Simulation summary

Task: estimate the N12-SX result for a (101̄0)-oriented film of AlSiO₃ (thickness ≈ 8 Å, indices referred to the ordered cell, S substituted for the outermost O).
Answer: electron affinity 2.12 eV

Task: estimate the LDA result for the (110) surface plane of tetragonal VTaNbC₃ (I4mm) (8.7 Å thick layer).
Answer: work function 4.16 eV

Q: What does GGA-PBEsol give for the (110) surface plane of tetragonal Ti₂Ag₅ (I4/mmm) (4.1 Å thick layer)?
A: The surface energy is 1.48 J/m².

Q: What does r2SCAN+SOC give for the (001) surface plane of orthorhombic NbRhPt₃ (Cmcm) (3.9 Å thick layer) (remark: doubtful: it includes the strain energy of another functional's geometry)?
A: The surface energy is 2.40 J/m².

Task: estimate the GGA-PBEsol result for the (100) surface plane of monoclinic Ru₆Pt (C2/m) (13.3 Å thick layer).
Answer: work function 4.78 eV

Q: What does HSE give for tetragonal Pb₃Sn₂SeTe₄ (I4/mmm)?
A: The calculated band gap is 0.33 eV.

Q: What does r²SCAN give for a neutral Ce-on-Ni antisite in CeNi2Al3 (P6/mmm) (36-atom cell)?
A: The mean outward shift of the defect site's first shell of neighbours is 0.243 Å and the largest shift of a host atom is 0.255 Å.

Q: What does r²SCAN give for the (100) surface plane of tetragonal Mg₂LaPd₂ (I4/mmm) (4.1 Å thick layer)?
A: The mean distance to the nearest neighbour is 2.689 Å, the distance between the film's outermost nuclei is 2.281 Å and the shortest distance between two atoms is 2.634 Å.

Task: estimate the BEEF-vdW result for the (001) surface of Pt2Pd5 (C2/m) (6.1 Å film).
Answer: density of states within about 0.2 eV of the Fermi level 1.821 states/eV per atom

Q: What does HSE give for a neutral missing cesium atom in monoclinic CsCuCdSe₂ (C2/m) (pure-element reservoirs, 30-atom supercell) (remark: doubtful: it includes the strain energy of another functional's geometry)?
A: The formation energy is 3.72 eV.

Task: estimate the r2SCAN+rVV10 result for a neutral Ir-on-W antisite in W2IrCo (P4/mmm) (32-atom cell).
Answer: density of states within about 0.4 eV of the Fermi level 0.524 states/eV per atom

Task: estimate the GGA-PBEsol result for a neutral missing yttrium atom (20-fold site) in monoclinic YRh₂Pt (C2/m) (36-atom supercell).
Answer: density of states within about 0.4 eV of the Fermi level 0.792 states/eV per atom